According to r2SCAN+rVV10 with HSE06 band edges, the orthorhombic Cu2ZnSiS4(010)/tetragonal ZrO2(101) heterojunction has a VBO (Cu2ZnSiS4 − ZrO2) of 2.78 eV and a CBO (Cu2ZnSiS4 − ZrO2) of -0.211 eV.
According to r2SCAN+rVV10, cubic InTe(100)/hexagonal Tm(0001), lattice match 2 has an interfacial work of separation of 2.53 J m⁻², a shortest nearest-neighbour distance across the interface of 3.01 Å and a contact potential Vc of 1.06 eV.
According to r2SCAN+rVV10, cubic TiN(100)/tetragonal SrHBr(001) (remark: this method failed a lab check: work of separation) has an interfacial work of separation of 0.404 J m⁻².
At the r2SCAN+rVV10 with HSE06 band edges level, a hexagonal Nb4AlC3(0001)/orthorhombic BiGaO3(001) stack (remark: this method failed a lab check: a barrier's change between two metals on one substrate) shows a ΦBn of 0.803 eV and a ΦBp of 2.14 eV.
According to r2SCAN+rVV10, rhombohedral KSmS2(10-14)/hexagonal MoTe2(0001), lattice match 2 has an interfacial work of separation of 0.328 J m⁻², a shortest nearest-neighbour distance across the interface of 3.65 Å and a potential step due to the interface dipole of -0.197 eV.
According to r²SCAN, lanthanum zirconium oxide (La2ZrO5) [Pnma] (partner: Pd(001)) has a work of adhesion at the interface with Pd(001) calculated with the r2SCAN functional of 0.97 J m⁻², a ratio of work of adhesion to work of cohesion for the interface with Pd(001) (DFT-r2SCAN) of 0.28 and a γ_int with Pd(001) (r2SCAN) of 1.59 J m⁻².
At the r2SCAN+rVV10 with HSE06 band edges level, the trigonal Er2O2Se(0001)/hexagonal WSe2(0001) heterojunction, lattice match 2 (remark: 4f levels left out) shows a VBO (Er2O2Se − WSe2) of 0.382 eV and a CBO (Er2O2Se − WSe2) of 1.94 eV.
According to r2SCAN+rVV10 with HSE06 band edges, the tetragonal AgGaS2(101)/cubic MgO(100) heterojunction has a VBO (AgGaS2 − MgO) of 2.37 eV and a CBO (AgGaS2 − MgO) of -2.05 eV.
At the r2SCAN+rVV10 level, cubic Li(110)/cubic Co2MnSi(110) shows an interfacial work of separation of 2.07 J m⁻², a shortest nearest-neighbour distance across the interface of 2.41 Å and a contact potential Vc of -1.44 eV.
At the r2SCAN+rVV10 level, a NbS2 contact to 1L SnS2 shows a Wad (unrelaxed) of 0.243 J m⁻², an interfacial spacing of 3.31 Å, a contact work function of 6.29 eV and a ΔE_vac on adding the sheet of -0.139 eV.
According to r2SCAN+rVV10, trigonal CaCd2As2(10-11)/orthorhombic SrH2(011), lattice match 2 has an interfacial work of separation of 0.737 J m⁻², a shortest nearest-neighbour distance across the interface of 1.86 Å and a potential step due to the interface dipole of 0.764 eV.
According to r2SCAN+rVV10 with HSE06 band edges, the cubic BAs(111)B/rhombohedral SmSI(0001) heterojunction (remark: 4f levels left out) has a VBO (BAs − SmSI) of 1.14 eV and a CBO (BAs − SmSI) of -0.282 eV.
According to r2SCAN+rVV10 with HSE06 band edges, the cubic CdTe(110)/rhombohedral AlF3(01-12) heterojunction has a VBO (CdTe − AlF3) of 6.89 eV and a CBO (CdTe − AlF3) of -2.56 eV.
According to r2SCAN+rVV10, orthorhombic BaI2(100)/monoclinic AlGa3N4(010) [wurtzite (11-20)] has an interfacial work of separation of 0.508 J m⁻², a shortest nearest-neighbour distance across the interface of 2.76 Å and a potential step due to the interface dipole of 0.154 eV.
According to r2SCAN+rVV10, trigonal SnSe2(0001)/orthorhombic Ta3N5(001) has an interfacial work of separation of 0.580 J m⁻², a shortest nearest-neighbour distance across the interface of 2.83 Å and a potential step due to the interface dipole of 0.470 eV.
At the r2SCAN with HSE06 band edges level, Y on SiGe(001) shows a ΦBn of 0.232 eV and a ΦBp of 0.802 eV.
At the r2SCAN+rVV10 level, P-3m1 BaMg2P2(10-11) on I-42d CuInSe2(101) shows an interfacial work of separation of 0.698 J m⁻², a shortest nearest-neighbour distance across the interface of 2.15 Å and a potential step due to the interface dipole of -1.23 eV.
According to r2SCAN+rVV10 with HSE06 band edges, Im-3 IrP3(110) on F-43m GaAs(110) has a VBO (IrP3 − GaAs) of 0.904 eV and a CBO (IrP3 − GaAs) of 0.294 eV.
According to r2SCAN+rVV10, cubic Cu3Au(111)/cubic Cu(111), lattice match 2 has an interfacial work of separation of 3.48 J m⁻², a shortest nearest-neighbour distance across the interface of 2.53 Å and a contact potential Vc of 0.249 eV.
According to r2SCAN+rVV10, a W(110) coating on Al-terminated Ta2AlC(0001) has an interfacial work of separation of 4.40 J m⁻², a work of adhesion Wad (at most 2γ_metal) of 4.40 J m⁻², a wetting angle of 82.9 degrees and an interfacial separation of 2.24 Å.
At the r2SCAN+rVV10 with HSE06 band edges level, a hexagonal Cr2AlC(0001)/cubic BaO(100) stack (remark: this method failed a lab check: a barrier's change between two metals on one substrate) shows a ΦBn of 0.708 eV and a ΦBp of 2.52 eV.
At the r2SCAN+rVV10 level, tetragonal In(001)/cubic YRh2(100), lattice match 2 shows an interfacial work of separation of 2.99 J m⁻², a shortest nearest-neighbour distance across the interface of 2.60 Å and a contact potential Vc of 0.383 eV.
According to r2SCAN+rVV10, hexagonal MoP(10-10)/orthorhombic Cu2CdGeS4(110) (remark: this method failed a lab check: work of separation) has an interfacial work of separation of 0.595 J m⁻².
According to r2SCAN+rVV10, tetragonal Nb5Se4(110)/cubic CaF2(111), lattice match 2 (remark: this method failed a lab check: work of separation) has an interfacial work of separation of 0.489 J m⁻².
At the r2SCAN+rVV10 with HSE06 band edges level, the orthorhombic MoO3(100)/cubic PbSe(110) heterojunction shows a VBO (MoO3 − PbSe) of -2.70 eV and a CBO (MoO3 − PbSe) of 0.192 eV.
At the r2SCAN+rVV10 with HSE06 band edges level, Sr(111) on LaScO3(001) (orthorhombic perovskite structure) shows a ΦBn of 1.39 eV.
According to r2SCAN+rVV10, a bilayer with CdI2 on top of PtSeS has an interlayer binding energy of 11.8 meV Å⁻², an interlayer spacing of 3.52 Å and an interface dipole barrier of -0.167 eV.
According to r2SCAN+rVV10 with HSE06 band edges, the orthorhombic RuSb2(110)/orthorhombic Si2N2O(010) heterojunction has a VBO (RuSb2 − Si2N2O) of 1.88 eV and a CBO (RuSb2 − Si2N2O) of -4.25 eV.
At the r2SCAN+rVV10 with HSE06 band edges level, the orthorhombic PbBr2(001)/trigonal SiO2(10-10) heterojunction shows a VBO (PbBr2 − SiO2) of 1.75 eV and a CBO (PbBr2 − SiO2) of -2.60 eV.
At the r2SCAN+rVV10 level, P63/mmc CuScO2(11-22) on I-42d CuGaSe2(101) shows an interfacial work of separation of 1.24 J m⁻², a shortest nearest-neighbour distance across the interface of 1.85 Å and a potential step due to the interface dipole of -0.956 eV.
At the r²SCAN level, BeSnAsP [Cc] shows a calculated minimum direct band gap of 1.21 eV.
According to r2SCAN+rVV10, P21/m NbSe3(001) on F-43m ZnSe(110) (remark: this method failed a lab check: work of separation) has an interfacial work of separation of 0.354 J m⁻².